At the r2SCAN level, Zr5Y [Amm2] shows a ΔEf of 0.06 eV per atom.